Simulation summary

Calculations on CoRh2 (space group R-3m) with r2SCAN yield a shear modulus of 122 GPa and a Young's modulus of 315 GPa.

Calculations on Ni5Ga2P (space group Pbam) with r2SCAN yield a shear modulus of 55 GPa and a Young's modulus of 148 GPa.

With PBEsol, we obtain for Ti3Mo18Re6Se32 (space group R3) a shear modulus of 31 GPa and a Young's modulus of 77 GPa.

With r2SCAN, we obtain for Sc3In3N2O2F20 (space group P-1) a shear modulus of 28 GPa and a Young's modulus of 66 GPa.

With r2SCAN, we obtain for V2Co3RhGa2 (space group Pn-3m) a shear modulus of 96 GPa and a Young's modulus of 251 GPa.

With r2SCAN, we obtain for SiSeBr2 (space group Pna21) a shear modulus of 4 GPa and a Young's modulus of 10 GPa.

Calculations on FeOs2Al2 (space group I4/mmm) with r2SCAN yield a shear modulus of 140 GPa and a Young's modulus of 348 GPa.

With r2SCAN, we obtain for VCr3MnSn (space group P3m1) a shear modulus of 76 GPa and a Young's modulus of 181 GPa.

With r2SCAN, we obtain for Fe3H (space group I4/mmm) a shear modulus of 73 GPa and a Young's modulus of 193 GPa.

Calculations on Na2Ti8RuVO22 (space group P1) with r2SCAN+U yield a shear modulus of 63 GPa and a Young's modulus of 158 GPa.

Calculations on Bi6RuO12 (space group P-1) with r2SCAN yield a shear modulus of 25 GPa and a Young's modulus of 69 GPa.

With r2SCAN, we obtain for Li6Ca14P6SI14 (space group P-3) a shear modulus of 19 GPa and a Young's modulus of 48 GPa.

Calculations on La3Ga2P (space group Cmmm) with r2SCAN yield a shear modulus of 31 GPa and a Young's modulus of 79 GPa.

With r2SCAN+U, we obtain for FePO4 (space group P-1) a shear modulus of 31 GPa and a Young's modulus of 73 GPa.

With r2SCAN, we obtain for Ti8C3N4 (space group C2/m) a shear modulus of 182 GPa and a Young's modulus of 442 GPa.

With r2SCAN+rVV10, we obtain for Sb3SeS3 (space group P-1) a shear modulus of 10 GPa and a Young's modulus of 24 GPa.